{"compound": "hydroxylated α-cristobalite SiO2(101) (single silanols, 4.9 OH/nm²)", "system": "band of the Si-O stretch of O bonded to Ge and Si (mixed with the bend of OH bonded to Ge; Ge-O stretch of O bonded to Ge and Si; 2 modes per cell) at the reacting site before the step Ge-O-H* + Hf(NMe2)4 → Ge-O-Hf(NMe2)3* + HNMe2 (earlier: GeCl4 binds at O-H and loses Cl as HCl, then H2O replaces the grafted group's Cl with OH, releasing HCl (three times)), 1.6 nm² cell", "method": "PBEsol", "remark": "not checked against measurements", "surface-normal component of the infrared intensity per cell [km/mol]": 330}